Calculated properties

Ti at the Σ19 (116)[1-10] symmetric tilt grain boundary in bcc Mo, substituting for Mo, 3.27 solute atoms per nm²
functional: r2SCAN + Landauer transport
remark: this method missed its lab check on pure metals' clean boundaries; may not be converged
specific resistance added to the clean boundary's: -0.113 fΩ m²
specific resistance: 0.738 fΩ m²
mean electron reflection probability: 47.8 %
Landauer conductance per area: 0.6474 ×10¹⁵ S/m²

Mg at the Σ9 (221)[11̄0] symmetric tilt grain boundary in fcc Cu, substituting for Cu, 2.61 solute atoms per nm²
functional: LAK + Landauer transport
remark: the same calculation in r2SCAN missed its lab check on pure metals' clean boundaries; may not be converged
specific resistance added to the clean boundary's: -0.017 fΩ m²
specific resistance: 0.238 fΩ m²
mean electron reflection probability: 21.3 %
Landauer conductance per area: 0.8960 ×10¹⁵ S/m²